AgAlS$_2$ [P3m1, #156] by DFT-HSE06 (remark: doubtful: it includes the strain energy of another functional's geometry) -> ΔE (vs. R-3m phase) 21.15 meV per atom
Y$_2$C [Cmcm, #63] by DFT-HSE06 (remark: doubtful: it includes the strain energy of another functional's geometry) -> ΔE (vs. R-3m phase) 91.57 meV per atom
ScAuS$_2$ [P3m1, #156] by r²SCANh (remark: doubtful: it includes the strain energy of another functional's geometry) -> ΔE (vs. R-3m phase) 165.6 meV per atom
ordered BaS$_{0.5}$Te$_{0.5}$ [R3m, #160] by DFT (LDA) -> ΔE (vs. R-3m phase) 52.61 meV per atom